According to r²SCAN, an O atom (bonded to 2 In, 1 Ga and 1 Zn; 2.61 Å from the defect) at an O vacancy holding one H (charge -1; as H on metal; the missing O was bonded to 3 In and 1 Ga; nearest metals In at 1.6 Å, In at 1.8 Å, In at 2.2 Å, Zn at 3.5 Å and Ga at 3.6 Å) in InGaZnO4 (amorphous) (remark: not checked against measurements; a learned potential made the glass; metals trap two of the electrons, and in HSE06 such forms are almost never as stable as charge +1; without the cell's charged background, about 0.2 eV higher per unit of positive charge; with the core hole its sign may differ) has an initial-state oxygen 1s core-electron binding energy minus its mean value in the film without defects of 0.06 eV and an initial-state oxygen 1s core-electron binding energy minus that of the same atom without the defect of 0.01 eV.